At the LDA level, polar orthorhombic (Pca21) Hf0.5Zr0.5O2 with Sc on 6.25% of the cation sites and compensating vacancies on 1.56% of the O sites ((111) film at -2% biaxial strain, one quasi-random Hf15Zr15Sc2O63 cell, uniform polarization reversal with oxygen crossing the cation planes, through Pbcm) (remark: the same calculation in r2SCAN+rVV10 missed its lab check; real films switch at far lower fields) shows an intrinsic coercive field from the path's steepest slope (forward) of 18.4 MV/cm and an intrinsic coercive field from the path's steepest slope (backward) of 18.6 MV/cm.